DFT results

Task: estimate the transition-state theory on ωB97M-V//r2SCAN+rVV10 result for tetrakis(ethylmethylamido)hafnium adsorbed on a full inhibitor layer of butylphosphonic acid (bound by BuPO3H2 + OH* → PC4H10O3* + H2O; 3.4 per nm²) on amorphous SiO₂ with 4.1 OH/nm² (1.45 nm² cell) (remark: not checked against measurements; one patch of a glass that a learned potential made; the slab has a lower form; with estimated vibrations).
Answer: Arrhenius E_a for molecular desorption at 250 °C 1.00 eV, lg(k_des/s⁻¹), molecular desorption, T = 150 °C 8.5, lg(k_des/s⁻¹), molecular desorption, T = 250 °C 10.8 and lg(k_des/s⁻¹), molecular desorption, T = 350 °C 12.3

Q: What does HSE06 on r2SCAN geometries give for an O atom (bonded to 1 Ga and 3 Zn; 3.55 Å from the defect) at an O vacancy (charge 0; the missing O was bonded to 1 In, 1 Ga and 1 Zn; nearest metals In at 1.6 Å, Ga at 1.6 Å, Zn at 2.7 Å, Zn at 3.1 Å and Ga at 3.4 Å) in amorphous InGaZnO₄ (remark: such values missed their lab check; a learned potential made the glass)?
A: The electric quadrupole coupling constant C_Q of the O-17 nucleus is 1.72 MHz.